Computed values

* Ca$_2$YSbO$_6$ (R$\bar{3}$), at a temperature of 300 K: r²SCAN frequency below which heat is carried in 100 nm grains (50%) 94 cm-1, frequency below which heat is carried in 100 nm grains (90%) 278 cm-1